According to r2SCAN meta-GGA, Nb substituting for Ti (site 3 of 7) in Ti7Cu3Al4 [P4mm] (7.14% Nb) has a lattice constant a of 2.802 Å, a c of 27.13 Å, a ⟨d⟩ from the doped site to its 12 NNs of 2.752 Å and a change in average atomic volume of 0.360 %.
According to r2SCAN+SOC, an In_Hg center (site 2 of 2) in ordered Cd0.25Hg0.75Te [P-4m2] (1 of 12 replaced) (remark: doubtful: it includes the strain energy of another functional's geometry) has a ΔE_sub of 0.07 eV.
At the r2SCAN+D3(BJ) level, ordered PtSe1.2Te0.8 [P3m1] shows an average DOS within approximately ±0.4 eV of the Fermi level of 0.301 states/eV per atom.
At the DFT (PBEsol) level, a neutral Te_i center in RaMnTeO6 [P312] (27-site supercell) shows a net spin magnetisation per cell of 8.929 Bohr magnetons and a maximum atom-resolved spin moment of 2.362 Bohr magnetons.
At the PBEsol+DMFT level, Mo2GaC MAX phase shows a maximum PM-phase persistent d-shell moment of 0.096 Bohr magnetons, a max. instantaneous d moment of 1.748 Bohr magnetons and a quasiparticle mass enhancement factor m*/mb of 1.098.
According to rVV10, a sheet of VMn3Te8 [R-3m] (1 layer) has a work function of 4.82 eV.
At the MS1 level, a neutral V_O center (site 4 of 4) in MgCd3Zn2O6 [R3] (24 atoms per supercell, pure elements as reference) (remark: doubtful: it includes the strain energy of another functional's geometry) shows an E_form of 2.39 eV.
According to HSE06 hybrid DFT, PdNi4 [I4/m] has a net magnetic moment μ of 0.74 Bohr magnetons per atom.
At the r2SCAN meta-GGA level, BaAgO2 [Cmmm] shows an average DOS within approximately ±0.4 eV of the Fermi level of 0.172 states/eV per atom, a G_VRH of 50.45 GPa, a Young's modulus (Voigt–Reuss–Hill average) of 128.7 GPa, a Hill-averaged Poisson ratio of 0.276, a polycrystalline longitudinal sound velocity of 4.867 km/s and a speed of sound (shear waves, polycrystal) of 2.709 km/s.
At the HSE06 hybrid DFT level, a neutral Si-on-Cu antisite in AuCuSi2 [P2/m] (32-atom cell, from the pure elements) (remark: doubtful: it includes the strain energy of another functional's geometry) shows an E_form of 2.07 eV.
At the HSEsol level, the (010) surface of Cd2HgS2Se [Imm2] (8.4 Å film) shows an EA of 4.33 eV.
According to r2SCAN+D4, the (010) surface of MgCd2Zn2S5 [Cm] (5.9 Å film) has a valence band maximum below the vacuum level of 6.21 eV.